First-principles data

[PET-MAD-S 1.6 (machine-learned potential)] GaInAsSb in P3m1, +0.75% biaxial strain in the (11-20) plane: lowest zone-center optical phonon frequency (negative if imaginary) = 26.83 cm-1